Simulation summary

[PET-OMat-S (machine-learned potential)] Nb2V3Al [R-3m, No. 166]: isotropic shear modulus μ (Hill approximation) = 56.97 GPa, E_VRH = 153.5 GPa, C11 = 230.9 GPa, C12 = 155.5 GPa, C13 = 112.0 GPa, C33 = 290.1 GPa
[DFT-PBEsol] Na2AgTlBr5Cl [P1, No. 1]: isotropic shear modulus μ (Hill approximation) = 6.65 GPa, E_VRH = 18.41 GPa, ω_max(Γ) of the simulation cell = 178.9 cm^-1, mixing energy relative to Na2AgTlCl6 and Na2AgTlBr6 in the R3 structure = 1.975 meV atom⁻¹, Poisson's ratio (Hill) = 0.384, longitudinal wave velocity of the polycrystalline aggregate = 2.750 km/s
[MACE-MPA-0 (machine-learned potential)] Ti3Ir2NiAl3 [P-62m, No. 189]: isotropic shear modulus μ (Hill approximation) = 69.34 GPa, E_VRH = 179.7 GPa, C11 = 241.9 GPa, C12 = 104.9 GPa, C13 = 109.5 GPa, C33 = 196.4 GPa
[DFT-PBEsol] Zn2InPN4 [I-4, No. 82]: isotropic shear modulus μ (Hill approximation) = 83.94 GPa, E_VRH = 217.4 GPa, C11 = 247.1 GPa, C12 = 131.3 GPa, C13 = 145.2 GPa
[MACE-MPA-0 (machine-learned potential)] Zn5NiV4O16 [C2/m, No. 12]: isotropic shear modulus μ (Hill approximation) = 40.86 GPa, E_VRH = 109.4 GPa, ω_max(Γ) of the simulation cell = 846.6 cm^-1, mixing energy relative to Zn3V2O8 and Ni3V2O8 in the Cmce structure = 2.053 meV atom⁻¹, Poisson's ratio (Hill) = 0.339, longitudinal wave velocity of the polycrystalline aggregate = 6.014 km/s
[HSEsol] YTaAs [I4/mmm, No. 139]: isotropic shear modulus μ (Hill approximation) = 77.40 GPa, E_VRH = 195.1 GPa, C11 = 202.3 GPa, C12 = 142.1 GPa, C13 = 71.15 GPa, C33 = 247.8 GPa
[SevenNet-l3i5 (machine-learned potential)] Pd3InC [Pm-3m, No. 221]: isotropic shear modulus μ (Hill approximation) = 21.85 GPa, E_VRH = 62.75 GPa, C11 = 220.2 GPa, C12 = 133.9 GPa, C44 = 13.35 GPa, Poisson's ratio (Hill) = 0.436
[PET-OMat-S (machine-learned potential)] W2MoSnC4 [P3m1]: isotropic shear modulus μ (Hill approximation) = 28.31 GPa, E_VRH = 80.87 GPa, C11 = 288.4 GPa, C12 = 224.5 GPa, C13 = 116.0 GPa, C33 = 241.4 GPa
[PET-OMAD-S (machine-learned potential)] Mg4GaSn [P4/mmm, No. 123]: isotropic shear modulus μ (Hill approximation) = 20.14 GPa, E_VRH = 51.86 GPa, C11 = 65.01 GPa, C12 = 27.23 GPa, C13 = 28.67 GPa, C33 = 67.21 GPa
[DFT-PBEsol] In3PAs2 [Pmm2, No. 25]: isotropic shear modulus μ (Hill approximation) = 27.76 GPa, E_VRH = 71.95 GPa, Poisson's ratio (Hill) = 0.296, Vickers hardness (empirical model) = 4.192 GPa, longitudinal wave velocity of the polycrystalline aggregate = 4.237 km/s, transverse sound velocity vt of the polycrystalline aggregate = 2.281 km/s
[PET-OMat-S (machine-learned potential)] Mg3VO4 [P2/c, No. 13]: isotropic shear modulus μ (Hill approximation) = 106.5 GPa, E_VRH = 258.2 GPa, Poisson's ratio (Hill) = 0.212, longitudinal wave velocity of the polycrystalline aggregate = 8.630 km/s, transverse sound velocity vt of the polycrystalline aggregate = 5.215 km/s, Debye temperature derived from elastic moduli = 797.8 K
[PET-MAD-S 1.6 (machine-learned potential)] Cu2In2SSe3 [C2, No. 5]: isotropic shear modulus μ (Hill approximation) = 21.86 GPa, E_VRH = 58.51 GPa, Poisson's ratio (Hill) = 0.339, longitudinal wave velocity of the polycrystalline aggregate = 4.042 km/s, transverse sound velocity vt of the polycrystalline aggregate = 1.996 km/s, Debye temperature derived from elastic moduli = 232.3 K